Simulation summary

Crystal; Symmetry; Functional; Largest local moment [Bohr magnetons]; net magnetization [T]; abs((N_↑ − N_↓)/(N_↑ + N_↓)) at EF [%]; Magnetic energy difference ΔE = E_other − EFM (lowest-energy other order) [meV per magnetic atom]
Al2Cu2MnNi; P4/mmm, #123; r2SCAN; 3.90; 0.00; 0.00; -14.8
Fe6Ta5W2; R-3m, #166; r2SCAN; 2.34; 0.00; 0.00; -44
FeGaRhV; F-43m, #216; revTPSS; 1.61; 0.00; 0.00; -73
Al3Co2Fe; P4/mmm, #123; r2SCAN; 2.07; 0.00; 0.00; -19